DFT results

Within harmonic transition-state theory on r2SCAN+rVV10//rev-vdW-DF2, the reaction Ru(Me-amd)2(CO)2* → Ru(Me-amd)(CO)2* + Me-amd* on Al-terminated RuAl(100) precovered with 13.6 H per nm² (1.61 nm² cell, Me-amd: N,N'-dimethylacetamidinate) (remark: the same calculation in rev-vdW-DF2 missed its lab check on clean surfaces' barriers; the barrier may be far too high, as the path may not begin at the reactant's lowest pose; any barrier to entering the layer is left out; DFT didn't follow the whole path; may be too fast, as any rise to the separated fragments isn't counted) is found to have a log10 of the probability of reaction per impinging gas molecule at 300 °C, provided the layer does not block it of 0.0.

Within harmonic transition-state theory on rev-vdW-DF2, the reaction Ru(CH2CHCH2)2(cod)* → Ru(CH2CHCH2)(CH2CHCH)(cod)* + H* on Ru(0001) precovered with 7.5 NH per nm² (1.59 nm² cell, cod: 1,5-cyclooctadiene) (remark: this method missed its lab check on clean surfaces' barriers; the layer has a lower arrangement that the search missed; any barrier to entering the layer is left out; may be too fast, as any rise to the separated fragments isn't counted) is found to have a log10 of the probability of reaction per impinging gas molecule at 300 °C, provided the layer does not block it of 0.0.

Within harmonic transition-state theory on RPBE//rev-vdW-DF2, the reaction SiHCl3* → SiHCl2* + Cl* on Si-terminated PtSi(011) (axes b < a < c) precovered with 3.8 PF3 per nm² (1.58 nm² cell) (remark: the layer has a lower arrangement that the search missed; the barrier may be too high, as the path starts above the reactants' lowest state; the layer rearranges into a higher form than its reference, and a lower one may exist; the saddle is mainly another motion than the bond's breaking; may be too fast, as any rise to the separated fragments isn't counted) is found to have a log10 of the probability of reaction per impinging gas molecule at 300 °C, provided the layer does not block it of -20.2.

Within harmonic transition-state theory on RPBE//rev-vdW-DF2, the reaction Ni(Me-amd)2* → Ni(CH3NC(CH3)NCH2)(Me-amd)* + H* on Al/Ni-terminated NiAl(110) precovered with 5.5 C2H5 per nm² (1.64 nm² cell, Me-amd: N,N'-dimethylacetamidinate) (remark: the barrier may be far too high, as the path may not begin at the reactant's lowest pose; counts from the reactant's rearranged layer; the top may be too high, as its layer is in a higher form than the reactant's; the search may have missed a lower arrangement of the layer; getting through the layer probably has a higher barrier; may be too fast, as any rise to the separated fragments isn't counted) is found to have a log10 of the probability of reaction per impinging gas molecule at 300 °C, provided the layer does not block it of -56.1.

the reaction Rh(EtCp)(chd)* → Rh(cyclo[CH2CHCHCHCHCH])(EtCp)* + H* on Rh(100) (chd: 1,3-cyclohexadiene) was studied in harmonic transition-state theory on RPBE//rev-vdW-DF2 (remark: a lower path, on which other bonds change too, may exist), where its base-10 logarithm of the reactive sticking coefficient at 300 °C equals -13.1.

the reaction SiH2I2* → SiH2I* + I* on Si-terminated IrSi(011) (axes b < a < c) precovered with 2.5 CH2CHCH2 per nm² (1.57 nm² cell) was studied in harmonic transition-state theory on optB88-vdW//rev-vdW-DF2 (remark: the same calculation in rev-vdW-DF2 missed its lab check on clean surfaces' barriers; any barrier to entering the layer is left out; the saddle is mainly another motion than the bond's breaking), where its log10 of the probability of reaction per impinging gas molecule at 300 °C, provided the layer does not block it equals -6.0.

the reaction Ir(EtCp)(chd)* → Ir(cyclo[CH2CHCHCHCHCH])(EtCp)* + H* on Ir(111) precovered with 5.6 CO per nm² (1.61 nm² cell, chd: 1,3-cyclohexadiene) was studied in harmonic transition-state theory on RPBE//rev-vdW-DF2 (remark: any barrier to entering the layer is left out; may be too fast, as any rise to the separated fragments isn't counted), where its log10 of the probability of reaction per impinging gas molecule at 300 °C, provided the layer does not block it equals -18.6.

the reaction SiH3CH3* → CH3* + SiH3* on Si-terminated MnP-type RhSi(011) (axes b < a < c) precovered with 8.8 CH3 per nm² (1.58 nm² cell) was studied in harmonic transition-state theory on optB88-vdW//rev-vdW-DF2 (remark: the same calculation in rev-vdW-DF2 missed its lab check on clean surfaces' barriers; the layer has a lower arrangement that the search missed; counts from the reactant's rearranged layer; the top may be too high, as its layer is in a higher form than the reactant's; the search may have missed a lower arrangement of the layer; only an estimate, as no saddle converged), where its log10 of the probability of reaction per impinging gas molecule at 300 °C, provided the layer does not block it equals -31.4.

Within harmonic transition-state theory on rev-vdW-DF2, the elementary reaction SiH3CH3* → SiH2CH3* + H* on the Si-terminated (111) surface of C54-phase TiSi2 at a preadsorbed Cl coverage of 10.3 nm⁻² (1.36 nm² cell) (remark: this method missed its lab check on clean surfaces' barriers; the layer has a lower arrangement that the search missed; the barrier may be too high, as the path starts above the reactants' lowest state; the surface itself rearranges; counts from the reactant's rearranged layer; the top may be too high, as its layer is in a higher form than the reactant's; may include a further rebuilding of the surface) is found to have a log10 of the probability of reaction per impinging gas molecule at 300 °C, provided the layer does not block it of -14.5.

Within harmonic transition-state theory on r2SCAN+rVV10//rev-vdW-DF2, the reaction Mo(C6H6)2* → Mo(cyclo[CCHCHCHCHCH])(C6H6)* + H* on Si-terminated tetragonal MoSi2(112) precovered with 1.2 C6H6 per nm² (1.65 nm² cell) (remark: the same calculation in rev-vdW-DF2 missed its lab check on clean surfaces' barriers; may be too fast, as any rise to the separated fragments isn't counted) is found to have a log10 of the probability of reaction per impinging gas molecule at 300 °C, provided the layer does not block it of -5.1.

Within harmonic transition-state theory on RPBE//rev-vdW-DF2, the reaction SiHCl3* → SiCl3* + H* on Si-terminated NiSi2(111) precovered with 8.7 Cl per nm² (1.15 nm² cell) (remark: the barrier may be too high, as the path starts above the reactants' lowest state; the surface itself rearranges; the layer rearranges into a higher form than its reference, and a lower one may exist; may be too fast, as any rise to the separated fragments isn't counted) is found to have a log10 of the probability of reaction per impinging gas molecule at 300 °C, provided the layer does not block it of -36.7.

the reaction I2* → 2 I* on Ni/Si-terminated NiSi(111) precovered with 13.0 O per nm² (1.16 nm² cell) was studied in harmonic transition-state theory on RPBE//rev-vdW-DF2 (remark: the layer has a lower arrangement that the search missed; the surface itself rearranges; counts from the reactant's rearranged layer; the top may be too high, as its layer is in a higher form than the reactant's; may include a further rebuilding of the surface; any barrier to entering the layer is left out; only an estimate, as no saddle converged), where its log10 of the probability of reaction per impinging gas molecule at 300 °C, provided the layer does not block it equals -10.4.

the step Si2H6* → SiH3SiH2* + H* on O-precovered CsCl-type RuSi(110) (Ru/Si termination, 13.4 O nm⁻²) (0.97 nm² cell) was studied in harmonic transition-state theory on optB88-vdW//rev-vdW-DF2 (remark: the same calculation in rev-vdW-DF2 missed its lab check on clean surfaces' barriers; the layer has a lower arrangement that the search missed; the saddle has no imaginary mode on a rigid slab; the surface itself rearranges; may include a further rebuilding of the surface; any barrier to entering the layer is left out; DFT didn't follow the whole path), where its log10 of the probability of reaction per impinging gas molecule at 300 °C, provided the layer does not block it equals -2.1.

SiH2Cl2* scission to SiH2Cl* + Cl* on Si-terminated TaSi2 (10-12) precovered by 9.2 Cl nm⁻² (1.53 nm² cell) was studied in harmonic transition-state theory on r2SCAN+rVV10//rev-vdW-DF2 (remark: the same calculation in rev-vdW-DF2 missed its lab check on clean surfaces' barriers; the layer has a lower arrangement that the search missed; the surface itself rearranges; counts from the reactant's rearranged layer; the top may be too high, as its layer is in a higher form than the reactant's; may include a further rebuilding of the surface; the layer is metastable; only an estimate, as no saddle converged), where its log10 of the probability of reaction per impinging gas molecule at 300 °C, provided the layer does not block it equals -28.7.

Within harmonic transition-state theory on optB88-vdW//rev-vdW-DF2, the reaction HI* → H* + I* on Mo(110) precovered with 2.9 (CH3)3CN per nm² (1.75 nm² cell) (remark: the same calculation in rev-vdW-DF2 missed its lab check on clean surfaces' barriers; any barrier to entering the layer is left out; the saddle is mainly another motion than the bond's breaking) is found to have a log10 of the probability of reaction per impinging gas molecule at 300 °C, provided the layer does not block it of 0.0.

the reaction Co(acac)3* → Co(CH3C(O)CHC(CH2)O)(acac)2* + H* on Si-terminated CoSi2(111) precovered with 5.4 Cl per nm² (1.49 nm² cell, acac: acetylacetonate) was studied in harmonic transition-state theory on optB88-vdW//rev-vdW-DF2 (remark: the same calculation in rev-vdW-DF2 missed its lab check on clean surfaces' barriers; any barrier to entering the layer is left out; may be too fast, as any rise to the separated fragments isn't counted), where its log10 of the probability of reaction per impinging gas molecule at 300 °C, provided the layer does not block it equals -4.2.